Simulation summary

* a-In–Ga–Zn–O with cation ratio In:Ga:Zn = 1:1:2, Zn atom (bonded to 4 O; 3.91 Å from the defect) at an O vacancy holding one H (charge +1; as H on metal; the missing O was bonded to 1 In, 1 Ga and 2 Zn; nearest metals Zn at 1.9 Å, Ga at 1.9 Å, In at 2.2 Å, Zn at 2.4 Å and In at 3.4 Å): r²SCAN (remark: such values missed their lab check; a learned potential made the glass) quadrupole coupling C_Q of ⁶⁷Zn 17.4 MHz, field-gradient asymmetry η 0.66
* gaseous Pt(O2CH)2, name: bis(formato)platinum: ωB97M-V//ωB97X-D3(BJ) ground-state spin multiplicity 1
* InGaZnO₄ [P2/m], Zn–Zn defect pair (Zn_Ga–Zn_Ga), Ga and Zn ordered in rows, charge +1, spin 3/2, about Cs symmetry, nucleus: In with 6 O at 2.15 to 2.23 Å, 6.59 Å from the atom with the most spin: DD-PBE0 on HSE06 geometries quadrupole coupling eQVzz/h of ¹¹⁵In 181 MHz, net spin on the atom (in its Voronoi cell) -0.001 electrons
* SiFI* → SiF* + I* on C49 TiSi₂(021) (Si-terminated, a < c < b setting): rev-vdW-DF2 (remark: this method missed its lab check; the saddle has no imaginary mode on a rigid slab; the surface itself rearranges; the barrier may be too low, as DFT didn't follow the whole path) activation barrier from the adsorbed reactant 0.07 eV
* the gas-phase reaction CH3CH2SH + SiH(OSiH3)3 → H2 + Si(OSiH3)3(SCH2CH3), second reactant: a molecular model of a hydride; surface modeled: silica: transition-state theory with Eckart tunneling on PW6B95-D3(BJ)//ωB97X-D3(BJ) (remark: not checked against measurements) log10 of the rate constant in cm³ molecule⁻¹ s⁻¹ (100 °C, high-pressure limit) -40.9, log10 of the rate constant in cm³ molecule⁻¹ s⁻¹ (200 °C, high-pressure limit) -35.7, log10 of the rate constant in cm³ molecule⁻¹ s⁻¹ (300 °C, high-pressure limit) -32.3, log10 of the rate constant in cm³ molecule⁻¹ s⁻¹ (400 °C, high-pressure limit) -29.8
* gas-phase reaction ZrF → Zr + F: PBE0-D3(BJ) (remark: a ground state's spin is unsure) Zr-F distance to the leaving ligand in the reactant 1.853 Å, total Wiberg-Mayer bond order to the leaving ligand 1.05, relaxed force constant of the bond that breaks 441 N/m, Bader charge on the leaving ligand in the reactant -0.70 e, electronic dissociation energy to unrelaxed fragments 619 kJ/mol
* gas-phase dissociative electron attachment e⁻ + HfCpCl2 → HfCpCl + Cl⁻: ωB97M-V//ωB97X-D3(BJ) (remark: not checked against measurements; a ground state's spin is unsure; spin-contaminated) thermochemical threshold energy at 0 K 1.59 eV
* BH3 adsorbed on bare TiN(100), coverage 0.86 per nm², intact: r2SCAN+rVV10 deformation energy of the surface 0.19 eV, deformation energy of the adsorbate 1.41 eV, interaction energy of the deformed adsorbate and surface -4.13 eV, nonlocal dispersion term of the adsorption energy -0.18 eV, zero-point energy change on adsorption 0.14 eV, highest harmonic wavenumber of the adsorbate 2380 cm-1
* amorphous SiO2 with 4.1 OH per nm², carrying the product of O-H* + RuCp2 → O-Ru(C5H5)* + CpH, H2 adsorbed, supercell area 1.45 nm², p_gas = 10 Pa: transition-state theory on HSE06-D3(BJ)//r2SCAN+rVV10 (remark: not checked against measurements; one patch of a glass that a learned potential made; the precursor's own reaction is doubtful; the slab has a lower form) log10 of the equilibrium fractional coverage by the intact molecule, ignoring reactions (250 °C) -7.3
* Si₂N₂O [Cmc2₁], vacancy–B defect pair (V_N–B_Si), charge -1, spin 1/2, about C1 symmetry, nucleus: N with 3 Si at 1.71 to 1.83 Å, 3.2 Å from the atom with the most spin: r2SCAN on HSE06 geometries (remark: this charge is never the stable one; in a test radical the isotropic part was over 25% off the all-electron value) isotropic ¹⁴N hyperfine coupling a 28.5 MHz, axial ¹⁴N hyperfine coupling b (A∥ = a + 2b) 1.60 MHz
* amorphous In-Zn mixed oxide with a molar In-to-Zn ratio of 1:1, In atom (neighbours O at 2.14, 2.15, 2.21, 2.24, 2.28 and 2.31 Å; nearest metal Zn at 3.14 Å; 2.59 Å from the defect) at interstitial H (charge +1; as a hydroxyl; nearest metals Zn at 2.5 Å, In at 2.6 Å, In at 2.6 Å, Zn at 2.6 Å and Zn at 2.9 Å): HSE06 on r2SCAN geometries (remark: such values missed their lab check, which had only other elements; a learned potential made the glass; includes a lasting rearrangement of the glass; the sign means little, as η is near 1) quadrupole coupling C_Q of ¹¹⁵In 181 MHz, field-gradient asymmetry η 0.93
* a-In–Ga–Zn–O with cation ratio In:Ga:Zn = 1:3:2, O atom (bonded to 1 In, 2 Ga and 1 Zn; 3.22 Å from the defect) at an O vacancy (charge 0; the missing O was bonded to 3 In and 1 Ga; nearest metals Ga at 1.7 Å, In at 2.2 Å, In at 2.5 Å, In at 2.6 Å and Zn at 3.1 Å): HSE06 on r2SCAN geometries (remark: such values missed their lab check; a learned potential made the glass) quadrupole coupling C_Q of ¹⁷O -1.85 MHz